CdSnSeO6 [P312] was studied in DFT (LDA), where its atomic volume equals 11.9 A^3/atom.